| formula | system | functional | remark | result |
|---|---|---|---|---|
| bare (100) face of TiN | reaction [C5H9O2]* + MoCl5 → Cl* + [C5H9O2]MoCl4* at a full inhibitor layer of pivalic acid (bound by tBuCOOH → C5H9O2* + ½ H2; 3.9 per nm²), less one molecule per cell,, 1.78 nm² supercell, gas pressure 10 Pa | transition-state theory on optB88-vdW//r²SCAN+rVV10 | not checked against measurements; each molecule is taken to wait as the bound ion; from a constrained structure, not a true saddle; the adsorbed precursor is ionized, so this holds only at about one per cell; the final products' energy is unknown; with estimated vibrations | log10 of the site-normalized net reaction rate in s⁻¹ at 250 °C, with competing channels neglected -16.4; log10 of the site-normalized net reaction rate in s⁻¹ at 400 °C, with competing channels neglected -12.6; log10 of the site-normalized net reaction rate in s⁻¹ at 550 °C, with competing channels neglected -10.7 |
| bare (110) face of NiAl | reaction Hf(NMe2)4 → Hf(NMe2)3* + NMe2* (Hf(NMe2)4 = tetrakis(dimethylamido)hafnium) at a full inhibitor layer of aniline (bound by aniline → C6H6N* + ½ H2; 4.3 per nm²), 0.92 nm² supercell, gas pressure 10 Pa | transition-state theory on optB88-vdW//r²SCAN+rVV10 | not checked against measurements; from a constrained structure, not a true saddle; its electronic state is in doubt; the final products' energy is unknown; the inhibitors move aside, over an unknown barrier; with estimated vibrations | log10 of the site-normalized net reaction rate in s⁻¹ at 150 °C, with competing channels neglected -53.8; log10 of the site-normalized net reaction rate in s⁻¹ at 250 °C, with competing channels neglected -44.8; log10 of the site-normalized net reaction rate in s⁻¹ at 350 °C, with competing channels neglected -38.7 |
| amorphous SiO2 with 4.1 OH/nm² | reaction Mo(CO)6 → Mo(CO)5* + CO at a full inhibitor layer of butanoic acid (bound by nPrCOOH + OH* → C4H7O2* + H2O; 3.4 per nm²), less one molecule per cell,, 1.45 nm² supercell, gas pressure 10 Pa | transition-state theory on rev-vdW-DF2//r²SCAN+rVV10 | not checked against measurements; one patch of a glass that a learned potential made; the slab has a lower form; with estimated vibrations | log10 of the site-normalized net reaction rate in s⁻¹ at 150 °C, with competing channels neglected -9.3; log10 of the site-normalized net reaction rate in s⁻¹ at 250 °C, with competing channels neglected -7.6; log10 of the site-normalized net reaction rate in s⁻¹ at 350 °C, with competing channels neglected -6.4 |
| amorphous Al2O3 with 7.2 OH/nm² | reaction [C2H3O2]* + AlMe3 → Me* + [C2H3O2]AlMe2* (AlMe3 = trimethylaluminium) at a full inhibitor layer of acetic acid (bound by AcOH + OH* → C2H3O2* + H2O; 5.4 per nm²), 1.11 nm² supercell, gas pressure 10 Pa | transition-state theory on HSE06-D3(BJ)//r²SCAN+rVV10 | not checked against measurements; from a constrained structure, not a true saddle; one patch of a glass that a learned potential made; the product can fall back, so it assumes a further step that takes 1 s; the reference layer relaxed to a lower form; the slab has a lower form; with estimated vibrations | log10 of the site-normalized net reaction rate in s⁻¹ at 150 °C, with competing channels neglected -18.7; log10 of the site-normalized net reaction rate in s⁻¹ at 250 °C, with competing channels neglected -17.6; log10 of the site-normalized net reaction rate in s⁻¹ at 350 °C, with competing channels neglected -17.1 |
| amorphous HfO2 with 6.7 OH/nm² | reaction O-H* + HfCp2Me2 → O-Hf(C5H5)Me2* + CpH (HfCp2Me2 = bis(cyclopentadienyl)dimethylhafnium) at a full inhibitor layer of butanethiol (bound by BuSH + OH* → C4H9S* + H2O; 3.3 per nm²), 1.19 nm² supercell, gas pressure 10 Pa | transition-state theory on HSE06-D3(BJ)//r²SCAN+rVV10 | not checked against measurements; a surface atom is drawn up, over an unknown barrier; an unconfirmed saddle; one patch of a glass that a learned potential made; the separated products may be too high; with estimated vibrations | log10 of the site-normalized net reaction rate in s⁻¹ at 150 °C, with competing channels neglected -28.3; log10 of the site-normalized net reaction rate in s⁻¹ at 250 °C, with competing channels neglected -23.4; log10 of the site-normalized net reaction rate in s⁻¹ at 350 °C, with competing channels neglected -20.1 |
| bare TiC(100) | reaction SiMe3(NMe2) → C5H14NSi* + H* (by C-H scission; SiMe3(NMe2) = (dimethylamino)trimethylsilane), 1.21 nm² cell, gas at 10 Pa | transition-state theory on r²SCAN+rVV10 | this method missed its lab check on sticking probabilities; the product can fall back, so it assumes a further step that takes 1 s; with estimated vibrations | log10 of the site-normalized net reaction rate in s⁻¹ at 150 °C, with competing channels neglected -14.8; log10 of the site-normalized net reaction rate in s⁻¹ at 250 °C, with competing channels neglected -15.1; log10 of the site-normalized net reaction rate in s⁻¹ at 350 °C, with competing channels neglected -15.2; log10 of the site-normalized net reaction rate in s⁻¹ at 450 °C, with competing channels neglected -15.3 |
| bare W(110) slab | reaction Si2Cl6 → Si2Cl5* + Cl* at a full inhibitor layer of (dimethylamino)trimethylsilane (bound by SiMe3(NMe2) → SiC5H14N* + ½ H2; 2.0 per nm²), 1.48 nm² supercell, gas pressure 10 Pa | transition-state theory on optB88-vdW//r²SCAN+rVV10 | not checked against measurements; from a constrained structure, not a true saddle; other bonds change too; the inhibitors move aside, over an unknown barrier; the rate leaves out the wait in a deeper state, so may be far too fast; the top may be a constrained point on the way into the layer; with estimated vibrations | log10 of the site-normalized net reaction rate in s⁻¹ at 250 °C, with competing channels neglected -9.7; log10 of the site-normalized net reaction rate in s⁻¹ at 400 °C, with competing channels neglected -7.7; log10 of the site-normalized net reaction rate in s⁻¹ at 550 °C, with competing channels neglected -6.4 |
| a-Si3N4 surface bearing 4.3 NH2 groups and 4.3 NH groups per nm² | reaction N-H* + SiMe2(nBu)(NMe2) → N-SiMe2(nBu)* + HNMe2 (SiMe2(nBu)(NMe2) = butyl(dimethylamino)dimethylsilane), 2.33 nm² supercell, gas pressure 10 Pa | transition-state theory on optB88-vdW//r²SCAN+rVV10 | r2SCAN+rVV10 missed its lab check on sticking probabilities; its edge-sharing tetrahedra may be unusually reactive; one patch of a glass that a learned potential made; the slab has a lower form | log10 of the site-normalized net reaction rate in s⁻¹ at 150 °C, with competing channels neglected -8.4; log10 of the site-normalized net reaction rate in s⁻¹ at 250 °C, with competing channels neglected -7.6; log10 of the site-normalized net reaction rate in s⁻¹ at 350 °C, with competing channels neglected -7.0; log10 of the site-normalized net reaction rate in s⁻¹ at 450 °C, with competing channels neglected -6.5 |
| bare Cu(111) slab | reaction IiPr → C9H15N2* + H* (by C-H scission; IiPr = 1,3-diisopropylimidazol-2-ylidene), 1.48 nm² supercell, gas pressure 10 Pa | transition-state theory on r²SCAN+rVV10 | this method missed its lab check on sticking probabilities; assumes that the H is carried off | log10 of the site-normalized net reaction rate in s⁻¹ at 150 °C, with competing channels neglected -1.8; log10 of the site-normalized net reaction rate in s⁻¹ at 250 °C, with competing channels neglected 0.9; log10 of the site-normalized net reaction rate in s⁻¹ at 350 °C, with competing channels neglected 2.8; log10 of the site-normalized net reaction rate in s⁻¹ at 450 °C, with competing channels neglected 3.9 |
| amorphous TiO2 with 4.1 OH per nm² | reaction O-H* + MoO2Cl2 → O-MoO2Cl* + HCl at a full inhibitor layer of acetylacetone (enol) (bound by Hacac + OH* → C5H7O2* + H2O; 2.0 per nm²), less one molecule per cell,, 1.46 nm² cell, gas at 10 Pa | transition-state theory on optB88-vdW//r²SCAN+rVV10 | not checked against measurements; from a constrained structure, not a true saddle; one patch of a glass that a learned potential made; with estimated vibrations | log10 of the site-normalized net reaction rate in s⁻¹ at 250 °C, with competing channels neglected 3.6; log10 of the site-normalized net reaction rate in s⁻¹ at 400 °C, with competing channels neglected 2.7; log10 of the site-normalized net reaction rate in s⁻¹ at 550 °C, with competing channels neglected 2.1 |
| bare Ru(0001) slab | reaction HfCl4 → HfCl3* + Cl* at a full inhibitor layer of (dimethylamino)trimethylsilane (bound by SiMe3(NMe2) → SiC5H14N* + ½ H2; 1.9 per nm²), 1.57 nm² supercell, gas pressure 10 Pa | transition-state theory on r²SCAN+rVV10 | not checked against measurements; from a constrained structure, not a true saddle; the inhibitors move aside, over an unknown barrier; the top may be a constrained point on the way into the layer; with estimated vibrations | log10 of the site-normalized net reaction rate in s⁻¹ at 150 °C, with competing channels neglected -1.9; log10 of the site-normalized net reaction rate in s⁻¹ at 250 °C, with competing channels neglected -1.5; log10 of the site-normalized net reaction rate in s⁻¹ at 350 °C, with competing channels neglected -1.2 |
| bare Mo(110) slab | reaction HBpin → C6H12BO2* + H* (by C-H scission; HBpin = pinacolborane), 1.12 nm² supercell, gas pressure 10 Pa | transition-state theory on rev-vdW-DF2//r²SCAN+rVV10 | this method missed its lab check on sticking probabilities; with estimated vibrations | log10 of the site-normalized net reaction rate in s⁻¹ at 150 °C, with competing channels neglected 4.4; log10 of the site-normalized net reaction rate in s⁻¹ at 250 °C, with competing channels neglected 4.3; log10 of the site-normalized net reaction rate in s⁻¹ at 350 °C, with competing channels neglected 4.3; log10 of the site-normalized net reaction rate in s⁻¹ at 450 °C, with competing channels neglected 4.2 |
| model of the native oxide film on cobalt, wurtzite CoO(0001) with bridging OH at a surface density of 5.7 nm⁻² | reaction [C6H5N]H* + Ru(EtCp)2 → [C6H5N]Ru(EtCp)* + EtCpH (Ru(EtCp)2 = bis(ethylcyclopentadienyl)ruthenium) at a full inhibitor layer of aniline (bound by aniline + OH* → C6H6N* + H2O; 3.6 per nm²), 1.40 nm² supercell, gas pressure 10 Pa | transition-state theory on rev-vdW-DF2//r²SCAN+rVV10 | not checked against measurements; from a constrained structure, not a true saddle; the final products' energy is unknown; this method nearly closes the oxide's gap; with estimated vibrations | log10 of the site-normalized net reaction rate in s⁻¹ at 150 °C, with competing channels neglected -57.9; log10 of the site-normalized net reaction rate in s⁻¹ at 250 °C, with competing channels neglected -47.0; log10 of the site-normalized net reaction rate in s⁻¹ at 350 °C, with competing channels neglected -39.6 |
| hydroxylated monoclinic ZrO2(-111), with 4.5 bridging OH per nm², carrying the product of O-H* + Ru(EtCp)2 → O-Ru(EtCp)* + EtCpH | reaction Ru(EtCp)* + H2 → RuH* + EtCpH, 1.33 nm² supercell, gas pressure 10 Pa | transition-state theory on r²SCAN+rVV10 | not checked against measurements; a lower path may exist; the precursor's own reaction is doubtful; the product can fall back, so it assumes a further step that takes 1 s | log10 of the site-normalized net reaction rate in s⁻¹ at 150 °C, with competing channels neglected -11.3; log10 of the site-normalized net reaction rate in s⁻¹ at 250 °C, with competing channels neglected -10.2; log10 of the site-normalized net reaction rate in s⁻¹ at 350 °C, with competing channels neglected -10.3; log10 of the site-normalized net reaction rate in s⁻¹ at 450 °C, with competing channels neglected -10.3 |
| Cu2O(100) with 5.6 bridging OH/nm² (model of native copper oxide) | reaction Ta(NMe2)5 → Ta(NMe2)4* + NMe2* (with further changes of bonds; Ta(NMe2)5 = pentakis(dimethylamido)tantalum), 1.43 nm² supercell, gas pressure 10 Pa | transition-state theory on rev-vdW-DF2//r²SCAN+rVV10 | this method missed its lab check on sticking probabilities; other bonds change too; the product can fall back, so it assumes a further step that takes 1 s; the saddle may be that of another motion; with estimated vibrations | log10 of the site-normalized net reaction rate in s⁻¹ at 150 °C, with competing channels neglected -1.5; log10 of the site-normalized net reaction rate in s⁻¹ at 250 °C, with competing channels neglected -2.1; log10 of the site-normalized net reaction rate in s⁻¹ at 350 °C, with competing channels neglected -3.8; log10 of the site-normalized net reaction rate in s⁻¹ at 450 °C, with competing channels neglected -5.6 |
| Mo native oxide, modeled as a-MoO3 with 4.1 OH/nm² | reaction HfCp2Me2 → HfC12H16* (in which its Hf-C bond parts; HfCp2Me2 = bis(cyclopentadienyl)dimethylhafnium), 1.46 nm² supercell, gas pressure 10 Pa | transition-state theory on rev-vdW-DF2//r²SCAN+rVV10 | this method missed its lab check on sticking probabilities; a spin crossing wasn't calculated; an upper limit; no saddle was found; one patch of a glass that a learned potential made | log10 of the site-normalized net reaction rate in s⁻¹ at 150 °C, with competing channels neglected 4.1; log10 of the site-normalized net reaction rate in s⁻¹ at 250 °C, with competing channels neglected 4.1; log10 of the site-normalized net reaction rate in s⁻¹ at 350 °C, with competing channels neglected 4.1; log10 of the site-normalized net reaction rate in s⁻¹ at 450 °C, with competing channels neglected 4.0 |